Within r²SCAN, InSn2 (P2) (remark: doubtful) is found to have a mean density of states in a window of roughly ±0.4 eV centred on EF of 0.480 states/eV per atom. Within LDA, TaSi₅C₆ (P3m1, no. 156) is found to have a mean density of states in a window of roughly ±0.4 eV centred on EF of 0.220 states/eV per atom.